First-principles data

- the gas-phase dissociation N2O⁺ → N2 + O⁺, parent molecule: nitrous oxide: ωB97M-V//ωB97X-D3(BJ) (remark: not checked against measurements) dissociation energy at 0 K 2.70 eV
- baddeleyite (zirconia), Fe atom occupying a Zr lattice site (Fe_Zr), best-case growth conditions for incorporation, μ_Fe = -2.59 eV and μ_Zr = -9.04 eV with the elemental standard states as zero: r2SCAN with HSE06 band edges (remark: not checked against measurements) ΔEf(q = +2) with the Fermi energy at the VBM 0.32 eV, ΔEf(q = +1) with the Fermi energy at the VBM 0.93 eV, ΔEf(q = 0) with the Fermi energy at the VBM 2.08 eV, ΔEf(q = -1) with the Fermi energy at the VBM 3.37 eV, ΔEf(q = -2) with the Fermi energy at the VBM 7.09 eV, ΔHf (EF = E_VBM + Eg/2) 0.77 eV
- P21/m AuAl(010) under a thin melt-quenched Al2O3 layer, layer of 50 atoms per nm², mean of 2 samples, 160 Å² surface cell, cell with β = 92°: PBEsol with spin–orbit coupling + Boltzmann transport (remark: the same calculation in r2SCAN missed its lab check on pure metals; a learned potential made the layer; a wider cell would probably scatter more) complement of the specularity parameter, 1 - p (0 for specular scattering) 0.691, direction-averaged (ρ − ρ_bulk)·d per surface of a thick film 14.49 μΩ cm nm, (ρ_film − ρ0)·t/2 for a thick film with two identical surfaces, j ∥ [100] 18.69 μΩ cm nm, added resistivity times thickness per surface of a thick film (current perpendicular to [100]) 10.29 μΩ cm nm
- gaseous Al(NMe2)2: PBE0-D3(BJ) d_Al-N (central atom-ligand bond) 1.789 Å, intrinsic atomic orbital (IAO) charge of the central Al atom 0.76 e, Bader charge of the central Al atom 1.62 e